First-principles data

## reduced-density amorphous InGaZnO4 (ρ = 5.24 g cm⁻³), Zn atom (neighbours O at 1.93, 1.98 and 2.08 Å; H at 1.60 Å; nearest metal Ga at 2.94 Å; 1.6 Å from the defect) at interstitial H (charge -1; as H on metal; nearest metals Zn at 1.6 Å, Zn at 1.7 Å, Ga at 2.7 Å, Zn at 3.1 Å and In at 3.1 Å)
HSE06 on r²SCAN geometries results
remark: such values missed their lab check; a learned potential made the glass; usually not the lowest form at this charge
nuclear quadrupole coupling constant C_Q of ⁶⁷Zn: 24.3 MHz
EFG tensor asymmetry: 0.58